Relaxed structures from a DFT study of atomic H adsorbed on Si-terminated Mo3Si(110) precovered with 8.9 C per nm²

They can include metastable forms and reference structures, such as a clean host or a free molecule. Learned potentials proposed many of the starting structures, and made any amorphous part.

A slab (C12HMo48Si24), relaxed in rev-vdW-DF2 with the first 32 atoms held:
85
Lattice="11.9807 0 0 -3.9936 11.2955 0 0 0 22.5" pbc="T T F"
Si 5.99 0 6
Si 9.984 1.412 6
Si 1.997 2.824 6
Si 5.99 4.236 6
Si -1.997 5.648 6
Si 1.997 7.06 6
Si 5.99 8.472 6
Si -1.997 9.884 6
Mo 0.499 0.706 6.865
Mo 3.494 0.706 6.865
Mo -0.499 3.53 6.865
Mo 8.486 3.53 6.865
Mo 4.493 6.354 6.865
Mo 7.488 6.354 6.865
Mo 0.499 9.178 6.865
Mo 3.494 9.178 6.865
Mo 7.987 0.706 7.729
Mo 5.99 2.118 7.729
Mo 3.994 3.53 7.729
Mo 1.997 4.942 7.729
Mo 0 6.354 7.729
Mo -1.997 7.766 7.729
Mo 7.987 9.178 7.729
Mo 5.99 10.589 7.729
Mo 1.498 2.118 8.594
Mo 10.483 2.118 8.594
Mo 6.489 4.942 8.594
Mo 9.485 4.942 8.594
Mo 2.496 7.766 8.594
Mo 5.491 7.766 8.594
Mo -1.498 10.589 8.594
Mo 1.498 10.589 8.594
Si 11.963 0.001 9.406
Si 7.935 2.795 9.447
Si 0.003 4.262 9.411
Si 3.992 5.643 9.406
Si 3.991 9.921 9.41
Si 4.001 1.411 9.493
Si 8.007 7.103 9.477
Si -0.057 8.394 9.456
Mo 9.39 0.675 10.37
Mo 6.526 0.772 10.443
Mo 2.551 3.563 10.362
Mo 1.448 6.257 10.378
Mo -2.559 9.219 10.358
Mo 6.452 9.283 10.366
Mo 5.454 3.522 10.466
Mo -1.484 6.418 10.532
Mo 10.023 3.471 11.009
Mo 8.013 4.884 11.02
Mo 2.044 9.068 10.983
Mo 0.042 10.474 11.041
Mo 0.025 2.066 11.068
Mo 4.052 7.732 11.075
Mo 1.974 0.608 11.209
Mo 6.055 6.39 11.175
Mo 4.557 1.796 12.105
Mo 0.364 4.651 12.074
Mo 3.457 5.136 12.146
Mo 4.169 10.462 12.117
C 10.166 1.556 12.202
C 2.228 7.166 12.183
Mo 8.482 7.808 12.201
Mo 7.283 10.826 12.178
Mo 8.084 2.212 12.425
C 5.462 4.547 12.351
Mo 0.062 7.779 12.416
C -2.817 10.06 12.477
C 6.499 0.978 12.64
Si 2.045 2.857 12.844
C -1.77 6.949 12.762
Si 5.887 8.574 12.88
Si 10.003 5.122 13.039
Si 1.759 10.599 12.998
C 8.343 4.254 13.07
C 2.815 1.252 13.227
C 6.831 7.019 13.21
C 0.157 9.738 13.224
C 1.968 4.576 13.547
Si -1.385 10.732 13.468
Si 6.741 5.173 13.609
C 5.767 10.282 13.589
Si 9.503 0.769 13.929
Si 1.531 6.335 13.853
H 6.374 4.889 15.037

A slab (C12HMo48Si24), relaxed in rev-vdW-DF2 with the first 32 atoms held:
85
Lattice="11.9807 0 0 -3.9936 11.2955 0 0 0 22.5" pbc="T T F"
Si 5.99 0 6
Si 9.984 1.412 6
Si 1.997 2.824 6
Si 5.99 4.236 6
Si -1.997 5.648 6
Si 1.997 7.06 6
Si 5.99 8.472 6
Si -1.997 9.884 6
Mo 0.499 0.706 6.865
Mo 3.494 0.706 6.865
Mo -0.499 3.53 6.865
Mo 8.486 3.53 6.865
Mo 4.493 6.354 6.865
Mo 7.488 6.354 6.865
Mo 0.499 9.178 6.865
Mo 3.494 9.178 6.865
Mo 7.987 0.706 7.729
Mo 5.99 2.118 7.729
Mo 3.994 3.53 7.729
Mo 1.997 4.942 7.729
Mo 0 6.354 7.729
Mo -1.997 7.766 7.729
Mo 7.987 9.178 7.729
Mo 5.99 10.589 7.729
Mo 1.498 2.118 8.594
Mo 10.483 2.118 8.594
Mo 6.489 4.942 8.594
Mo 9.485 4.942 8.594
Mo 2.496 7.766 8.594
Mo 5.491 7.766 8.594
Mo -1.498 10.589 8.594
Mo 1.498 10.589 8.594
Si -0.029 4.248 9.431
Si 3.978 5.649 9.403
Si -0.05 8.446 9.443
Si 3.997 9.908 9.415
Si -3.984 11.294 9.419
Si 4.004 1.452 9.482
Si 7.95 2.739 9.452
Si 8.001 7.09 9.463
Mo 5.436 3.555 10.341
Mo 9.453 0.602 10.395
Mo 2.453 3.647 10.356
Mo 1.409 6.313 10.357
Mo -1.456 6.399 10.403
Mo 6.553 9.204 10.361
Mo 6.523 0.747 10.537
Mo -2.525 9.158 10.497
Mo 8.025 4.884 10.944
Mo 2.03 9.106 11.021
Mo 0.03 10.536 11.009
Mo 0.025 2.107 11.09
Mo 9.974 3.457 11.111
Mo 4.016 7.708 11.071
Mo 2.039 0.761 11.197
Mo 5.962 6.254 11.212
Mo 0.166 4.844 12.121
Mo 8.572 7.379 12.092
Mo 4.38 10.258 12.086
C 10.236 1.46 12.211
Mo 4.488 2.167 12.166
Mo 3.304 5.171 12.174
C 2.171 7.192 12.191
Mo 7.44 10.766 12.161
Mo 8.062 2.039 12.403
Mo 0.055 7.813 12.358
C -2.527 10.243 12.356
C 5.213 4.39 12.454
C -1.479 6.434 12.578
C 6.178 1.298 12.777
Si 6.084 8.456 12.843
Si 1.873 2.952 12.878
C 8.35 4.066 12.953
C 0.414 9.859 13.037
Si 2.072 10.766 13.047
C 2.824 1.425 13.231
C 6.861 6.839 13.212
Si 6.732 4.994 13.373
Si -1.152 10.873 13.44
Si 9.916 4.909 13.485
C 1.78 4.658 13.581
C 5.971 10.175 13.554
Si 9.517 0.638 13.887
Si 1.508 6.441 13.927
H 10.186 4.862 14.958

A slab (C12HMo48Si24), relaxed in rev-vdW-DF2 with the first 32 atoms held:
85
Lattice="11.9807 0 0 -3.9936 11.2955 0 0 0 22.5" pbc="T T F"
Si 5.99 0 6
Si 9.984 1.412 6
Si 1.997 2.824 6
Si 5.99 4.236 6
Si -1.997 5.648 6
Si 1.997 7.06 6
Si 5.99 8.472 6
Si -1.997 9.884 6
Mo 0.499 0.706 6.865
Mo 3.494 0.706 6.865
Mo -0.499 3.53 6.865
Mo 8.486 3.53 6.865
Mo 4.493 6.354 6.865
Mo 7.488 6.354 6.865
Mo 0.499 9.178 6.865
Mo 3.494 9.178 6.865
Mo 7.987 0.706 7.729
Mo 5.99 2.118 7.729
Mo 3.994 3.53 7.729
Mo 1.997 4.942 7.729
Mo 0 6.354 7.729
Mo -1.997 7.766 7.729
Mo 7.987 9.178 7.729
Mo 5.99 10.589 7.729
Mo 1.498 2.118 8.594
Mo 10.483 2.118 8.594
Mo 6.489 4.942 8.594
Mo 9.485 4.942 8.594
Mo 2.496 7.766 8.594
Mo 5.491 7.766 8.594
Mo -1.498 10.589 8.594
Mo 1.498 10.589 8.594
Si 11.963 0.002 9.404
Si 7.936 2.787 9.443
Si -0.005 4.262 9.417
Si 4 5.638 9.413
Si -0.057 8.395 9.447
Si 3.987 9.92 9.413
Si 4.003 1.42 9.492
Si 7.998 7.106 9.473
Mo 9.393 0.676 10.373
Mo 6.524 0.763 10.436
Mo 2.531 3.572 10.373
Mo 1.447 6.251 10.38
Mo -2.557 9.208 10.353
Mo 6.442 9.293 10.36
Mo 5.469 3.521 10.476
Mo -1.469 6.419 10.537
Mo 10.015 3.49 11.019
Mo 8.014 4.894 10.98
Mo 2.03 9.063 10.984
Mo 0.036 10.471 11.038
Mo 0.022 2.062 11.079
Mo 4.047 7.733 11.076
Mo 1.961 0.605 11.208
Mo 6.054 6.403 11.206
Mo 4.532 1.782 12.085
Mo 0.383 4.62 12.092
Mo 3.463 5.143 12.142
Mo 4.164 10.461 12.116
C 10.172 1.562 12.196
C 2.223 7.168 12.184
Mo 8.503 7.838 12.188
Mo 7.273 10.837 12.18
Mo 8.072 2.187 12.382
C 5.445 4.594 12.379
Mo 0.059 7.765 12.428
C -2.826 10.053 12.472
C 6.468 0.984 12.641
C -1.791 6.939 12.806
Si 2.061 2.867 12.882
Si 5.877 8.594 12.886
C 8.424 4.219 13.037
Si 10.032 5.14 13.039
Si 1.757 10.596 13.004
C 2.804 1.242 13.223
C 6.834 7.071 13.238
C 0.152 9.732 13.215
Si 6.847 5.222 13.438
Si -1.393 10.723 13.467
C 2.081 4.58 13.607
C 5.763 10.294 13.599
H -0.649 4.559 13.783
Si 1.55 6.315 13.842
Si 9.486 0.778 13.92

A slab (C12HMo48Si24), relaxed in rev-vdW-DF2 with the first 32 atoms held:
85
Lattice="11.9807 0 0 -3.9936 11.2955 0 0 0 22.5" pbc="T T F"
Si 5.99 0 6
Si 9.984 1.412 6
Si 1.997 2.824 6
Si 5.99 4.236 6
Si -1.997 5.648 6
Si 1.997 7.06 6
Si 5.99 8.472 6
Si -1.997 9.884 6
Mo 0.499 0.706 6.865
Mo 3.494 0.706 6.865
Mo -0.499 3.53 6.865
Mo 8.486 3.53 6.865
Mo 4.493 6.354 6.865
Mo 7.488 6.354 6.865
Mo 0.499 9.178 6.865
Mo 3.494 9.178 6.865
Mo 7.987 0.706 7.729
Mo 5.99 2.118 7.729
Mo 3.994 3.53 7.729
Mo 1.997 4.942 7.729
Mo 0 6.354 7.729
Mo -1.997 7.766 7.729
Mo 7.987 9.178 7.729
Mo 5.99 10.589 7.729
Mo 1.498 2.118 8.594
Mo 10.483 2.118 8.594
Mo 6.489 4.942 8.594
Mo 9.485 4.942 8.594
Mo 2.496 7.766 8.594
Mo 5.491 7.766 8.594
Mo -1.498 10.589 8.594
Mo 1.498 10.589 8.594
Si 0.013 4.272 9.414
Si 4.002 5.645 9.42
Si 3.989 9.92 9.413
Si 7.967 11.294 9.405
Si 4.009 1.426 9.491
Si 7.938 2.8 9.452
Si 7.989 7.109 9.482
Si -0.058 8.393 9.452
Mo 9.395 0.68 10.367
Mo 6.53 0.77 10.429
Mo 2.54 3.563 10.356
Mo 1.454 6.264 10.389
Mo -2.549 9.214 10.36
Mo 6.436 9.296 10.363
Mo 5.469 3.531 10.486
Mo -1.491 6.41 10.523
Mo 10.043 3.473 11.002
Mo 8.037 4.887 11.02
Mo 2.037 9.082 10.983
Mo 0.042 10.485 11.029
Mo 0.035 2.064 11.068
Mo 4.045 7.741 11.08
Mo 1.966 0.6 11.212
Mo 6.053 6.394 11.213
Mo 4.555 1.776 12.1
Mo 0.354 4.65 12.102
Mo 3.433 5.126 12.136
Mo 4.149 10.482 12.123
C 10.163 1.567 12.195
C 2.214 7.19 12.21
Mo 8.486 7.85 12.207
Mo 7.27 10.837 12.183
Mo 0.008 7.765 12.33
Mo 8.073 2.212 12.397
C 5.41 4.602 12.391
C -2.831 10.061 12.477
C 6.501 0.965 12.636
Si 2.049 2.844 12.835
C -1.824 6.947 12.798
Si 5.86 8.607 12.885
Si 10.01 5.118 13.047
Si 1.726 10.601 12.998
C 8.352 4.238 13.077
C 2.823 1.235 13.229
C 6.808 7.08 13.245
C 0.144 9.684 13.225
C 1.973 4.564 13.533
Si 6.79 5.235 13.462
Si -1.384 10.712 13.46
C 5.751 10.308 13.599
Si 1.574 6.346 13.815
Si 9.497 0.796 13.926
H 1.95 6.861 15.17

A slab (C12Mo48Si24), relaxed in rev-vdW-DF2 with the first 32 atoms held:
84
Lattice="11.9807 0 0 -3.9936 11.2955 0 0 0 22.5" pbc="T T F"
Si 5.99 0 6
Si 9.984 1.412 6
Si 1.997 2.824 6
Si 5.99 4.236 6
Si -1.997 5.648 6
Si 1.997 7.06 6
Si 5.99 8.472 6
Si -1.997 9.884 6
Mo 0.499 0.706 6.865
Mo 3.494 0.706 6.865
Mo -0.499 3.53 6.865
Mo 8.486 3.53 6.865
Mo 4.493 6.354 6.865
Mo 7.488 6.354 6.865
Mo 0.499 9.178 6.865
Mo 3.494 9.178 6.865
Mo 7.987 0.706 7.729
Mo 5.99 2.118 7.729
Mo 3.994 3.53 7.729
Mo 1.997 4.942 7.729
Mo 0 6.354 7.729
Mo -1.997 7.766 7.729
Mo 7.987 9.178 7.729
Mo 5.99 10.589 7.729
Mo 1.498 2.118 8.594
Mo 10.483 2.118 8.594
Mo 6.489 4.942 8.594
Mo 9.485 4.942 8.594
Mo 2.496 7.766 8.594
Mo 5.491 7.766 8.594
Mo -1.498 10.589 8.594
Mo 1.498 10.589 8.594
Si -0.006 4.273 9.411
Si 3.973 5.646 9.403
Si 3.998 9.911 9.405
Si -3.987 11.291 9.415
Si 4.001 1.455 9.48
Si 7.928 2.747 9.451
Si 7.999 7.068 9.493
Si -0.055 8.442 9.452
Mo 9.432 0.614 10.374
Mo 2.446 3.641 10.364
Mo 5.433 3.563 10.355
Mo 1.402 6.322 10.369
Mo -1.466 6.418 10.437
Mo 6.538 9.215 10.362
Mo 6.507 0.768 10.538
Mo -2.528 9.183 10.485
Mo 10.022 3.421 10.983
Mo 8.026 4.826 11.04
Mo 2.046 9.112 11.001
Mo 0.046 10.534 11.013
Mo 0.049 2.087 11.079
Mo 4.022 7.706 11.068
Mo 2.056 0.742 11.21
Mo 5.961 6.247 11.208
Mo 0.164 4.821 12.118
Mo 8.533 7.436 12.098
Mo 4.359 10.294 12.063
C 10.2 1.52 12.189
Mo 4.503 2.184 12.195
Mo 3.281 5.183 12.18
C 2.178 7.208 12.199
Mo 7.417 10.799 12.155
Mo 8.038 2.13 12.418
Mo 0.087 7.853 12.403
C -2.583 10.241 12.387
C 5.161 4.408 12.48
C -1.505 6.631 12.639
C 6.205 1.292 12.774
Si 6.038 8.503 12.841
Si 1.872 2.951 12.884
Si 9.738 4.954 13.002
Si 2.041 10.759 13.044
C 0.378 9.884 13.068
C 2.824 1.425 13.237
C 8.136 4.09 13.223
C 6.801 6.895 13.228
Si 6.594 5.081 13.469
Si -1.192 10.875 13.454
C 1.768 4.651 13.598
C 5.943 10.222 13.552
Si 9.492 0.684 13.86
Si 1.506 6.432 13.924
